Computed values

| Compound | Symmetry | Theory | Calculated maximum gap around the Fermi energy [eV] | Calculated HOMO-LUMO gap [eV] |
|---|---|---|---|---|
| TiSiC<sub>2</sub> | No. 186 | r2SCAN0 | 2.904 | 2.904 |